[DFT (r2SCAN)] nickel monosilicide (Pnma, #62), unsupported 1.28-nm-thick nanosheet with (100) faces, made, atomic layers: 20, termination: Si on Ni (both surfaces), as-cut outer layer spacing: 0.87 Å, adsorbate: F (ordered, top surface), coverage: 5.4 atoms/nm², temperature: 300 K, current direction: [010] (remark: not checked against measurements): ballistic Landauer conductance per width = 8.92 G₀/nm, ballistic conductance per unit area = 0.540 ×10¹⁵ S/m², ratio of ballistic conductance per cross-sectional area to that of the bulk = 0.954, fraction of bulk conductivity at the same constant scattering time = 0.573, ballistic conductance normalized to the clean-film value in the same crystallographic direction = 1.05